DFT results

Task: estimate the optB88-vdW//rev-vdW-DF2 result for the reaction cyclo[C(CH2CH3)CH2CHCHCHCH]* → PhEt* + H* on Ru(10-15) (PhEt: ethylbenzene) (remark: not checked against measurements).
Answer: ΔE of reaction with adsorbates at infinite separation -0.48 eV

Task: estimate the optB88-vdW//rev-vdW-DF2 result for SiBr2Cl(ads) → SiBr2(ads) + Cl(ads) on Si-terminated Mo3Si(110) (remark: not checked against measurements).
Answer: ΔE of reaction with adsorbates at infinite separation 0.20 eV

Q: What does rev-vdW-DF2 give for the surface reaction between MoF6* and AlH2* giving MoF5* and AlH2F* on molybdenum (110) (remark: this method puts whole depositions too far uphill; an adsorbed state has a lower form, perhaps behind a barrier)?
A: The ΔE of reaction with adsorbates at infinite separation is -2.69 eV.

Task: estimate the r²SCAN+rVV10 result for the reaction O-[C3H9Si]* + MoCl5 → O-MoCl4* + [C3H9Si]Cl at a full inhibitor layer of (dimethylamino)trimethylsilane (bound by SiMe3(NMe2) + H* → SiC3H9* + C2H7N; 2.8 per nm²) on OH-covered Cu2O(100) (5.6 bridging OH per nm²), a model for native Cu oxide (slab cell with a surface area of 1.43 nm²) (remark: not checked against measurements).
Answer: overall energy change of reaction from isolated reactants to isolated products -1.61 eV

Task: estimate the r²SCAN+rVV10 result for the etch step (*Si)2(*SiF)Si• + SF6(g) → (*Si)2(*SiF)SiF + SF5(g) (the dangling bond taking F from SF6) on dimer-reconstructed Si(100)-(2×1) surface with each dimer atom capped by one F (A = 1.18 nm² per surface cell) (remark: not checked against measurements; its electronic state is in doubt).
Answer: energy of the adsorbed products relative to the separated reactants, before desorption -1.69 eV and product desorption energy 0.34 eV

Q: What does r²SCAN+rVV10//rev-vdW-DF2 give for Pt(CH2CHCH2)(a) → Pt(CH2CHCH)(a) + H(a) on the Pt(111) facet (remark: this method puts whole depositions too far uphill)?
A: The ΔE of reaction with adsorbates at infinite separation is 0.10 eV.

Q: What does rev-vdW-DF2 give for the reaction MoCpN* → Mo(Cp)* + N* on Mo/N-terminated β-Mo2N(001) (remark: this method puts whole depositions too far uphill)?
A: The ΔE of reaction with adsorbates at infinite separation is 0.10 eV.

Q: What does r²SCAN+rVV10//rev-vdW-DF2 give for Ir(211): cyclo[CH(O)CH2CH2CHCHCH2CH2CH]* → cyclo[CCH2CH2CHCH(O)CH2CH2CH]* + H* (remark: not checked against measurements)?
A: The ΔE of reaction with adsorbates at infinite separation is -0.81 eV.

Q: What does RPBE//rev-vdW-DF2 give for the reaction WCp2* + O* → W(Cp)* + cyclo[CH(O)CHCHCHCH]* on W(110) (remark: this method puts whole depositions too far uphill)?
A: The ΔE of reaction with adsorbates at infinite separation is 1.22 eV.

Task: estimate the r²SCAN+rVV10//rev-vdW-DF2 result for the reaction (CH3)3CNH2* → CH3C(CH3)CH3* + NH2* on N/Ti-terminated TiN(100) (remark: not checked against measurements).
Answer: ΔE of reaction with adsorbates at infinite separation 0.20 eV

Q: What does r²SCAN+rVV10 give for the reaction O-H* + MoCl5 → O-MoCl4* + HCl at a full inhibitor layer of 2,2,6,6-tetramethyl-3,5-heptanedione (enol) (bound by Hthd + OH* → C11H19O2* + H2O; 1.4 per nm²), less one molecule per cell, on amorphous SiO2 with 4.1 OH per 100 Å² of surface (slab cell with a surface area of 1.45 nm²) (remark: not checked against measurements; one patch of a glass that a learned potential made; the slab has a lower form)?
A: The overall energy change of reaction from isolated reactants to isolated products is -0.20 eV.

Task: estimate the RPBE//rev-vdW-DF2 result for H2O(ads) → OH(ads) + H(ads) on Rh(111) at a Cl precoverage of 7.0 nm⁻² (lateral cell area: 1.01 nm²) (remark: not checked against measurements).
Answer: ΔE of reaction with adsorbates at infinite separation 1.13 eV